[r2SCAN meta-GGA] O8Rh3Sc2 (C2/m): spontaneous magnetization = 0.078 T, spin polarisation P(EF) = -77 %
[r2SCAN meta-GGA] AuBa4Pd3 (Pmm2): L* (CIELAB colour) = 71, a* = 1, colour coordinate b* = 1, C* (CIELAB color) = 1
[r2SCAN meta-GGA] BiNa2S4Sm (P2/m): NN Sm–S separation = 2.81 Å, NN Bi–S separation = 2.83 Å, NN Na–S separation = 2.92 Å
[r2SCAN+rVV10] Cl4HgNaTl (P21/m): E_above_hull = 80 meV per atom, cohesive energy (E_coh) = 2.62 eV per atom, density ρ = 4.88 g/cm3, E_form (SOC) = -1.236 eV per atom
[r2SCAN+rVV10] MoOSe9Ta4 (R3m): tantalum 5d occupation number per atom = 3.4, normalized first moment of the occupied Ta 5d projected density of states about EF = -2.89 eV, molybdenum 4d occupation number per atom = 4.9, normalized first moment of the occupied Mo 4d projected density of states about EF = -2.77 eV, oxygen 2p occupation number per atom = 4.8, normalized first moment of the occupied O 2p projected density of states about EF = -5.47 eV
[r2SCAN shifted to the HSE06 gap] Rb2GaB5O10·4H2O (C2221): lowest photon energy with direct absorption coefficient α_dir ≥ 1 μm⁻¹ = 7.34 eV, calculated blueshift of the absorption onset from the bandgap = 0.47 eV, lowest photon energy with direct absorption coefficient α_dir ≥ 10 μm⁻¹ = 8.21 eV, absorption coefficient at 589 nm from direct transitions = 0.00 per μm, limiting efficiency of a 0.5-micrometre-thick solar cell based on the direct absorption spectrum = 0.0 %
[r2SCAN meta-GGA] AgZn2 (Cm): real permittivity ε′ at 633 nm = -8.0, imaginary dielectric function ε2(633 nm) = 18
[r2SCAN+rVV10] AsCl12Rb4Rh (P4/mmm): arsenic 4p occupation number per atom = 2.4, chlorine 3p occupation number per atom = 5.4, normalized first moment of the occupied Cl 3p projected density of states about EF = -2.60 eV